Calculated properties

compound, system, method, remark, transition level below conduction band (+2/0) [eV], transition level above valence band (+2/0) [eV]
self-trapped holes (a peroxide at charge +2) in amorphous InGaZnO4 of low density (5.53 g/cm³), "on atoms within a few Å of an O site at the top of the valence band, originally bonded to Zn at 1.92 Å, Zn at 1.93 Å, Zn at 2.03 Å, In at 2.13 Å", HISS, "a learned potential made the glass; not checked against measurements, and a related check on crystals missed; one site in one model", 2.30, 1.12